DFT results

Task: estimate the HSE06 hybrid DFT result for ThGeSe (I4/mmm).
Answer: density of states within about 0.4 eV of the Fermi level 0.149 states/eV per atom and highest zone-centre vibration of the computed cell 197.1 cm⁻¹